Simulation summary

HgCdTe2 (P-4m2, No. 115); r²SCANh (remark: doubtful: it includes the strain energy of another functional's geometry); energy of mixing from CdTe and HgTe in the F-43m structure 6.496 meV/atom